DFT results

Q: What does PBEsol on HSE06 geometries give for Mg on Hf's site next to a vacancy of O in HfZrO4 (Pc) (polar orthorhombic phase, Hf and Zr in alternate (001) planes, charge -1, spin 1/2, on the O site with 2 Hf and 1 Zr at a mean 2.11 Å, about C1 symmetry, nucleus: Zr with 7 O at 2.04 to 2.28 Å, 3.54 Å from the atom with the most spin) (remark: the isotropic part lacks core polarization)?
A: The ⁹¹Zr anisotropic hyperfine coupling constant b (A∥ = a + 2b) is -0.61 MHz.

Task: estimate the r2SCAN on HSE06 geometries result for Mn substituting for Zr in monoclinic zirconia (charge 0, spin 3/2, about C1 symmetry, nucleus: Zr with 7 O at 2.06 to 2.28 Å, 3.3 Å from the atom with the most spin) (remark: hardly checked against measurements for such a metal; the isotropic part lacks core polarization; in a test radical the isotropic part was over 25% off the all-electron value).
Answer: ⁹¹Zr anisotropic hyperfine coupling constant b (A∥ = a + 2b) -0.47 MHz